Simulation summary

a mean-field microkinetic model on RPBE//rev-vdW-DF2 (worse than guessing on published processes) gives thermal ALD of TiSi2 on Si/Ti-terminated C54-TiSi2(131) (axes a < b < c) from Ti(CH3CH(CH3)O)4, then SiHCl3, then H2 (doses: 10 Pa for 2 s then 100 Pa for 10 s then 100 Pa for 10 s, with 5 s purges) (remark: this model missed its lab check; growth from the precursor alone may be false; the model has no sink for the precursor's carbon, so any that stays limits growth; some by-products' volatility is assumed; saturation is unsure, as dense layers rebuild the surface; no growth of TiSi2, with solid SiO2 favoured; that may be false, as this functional puts deposition too far uphill; the precursor alone deposits more if its residues can form a compound; not yet steady; a gap in growth may be false, as a full layer can jam in the model) a net GPC (Si, 300 °C) of 0.00 atoms/nm² and a net GPC (Ti, 300 °C) of 0.00 atoms/nm².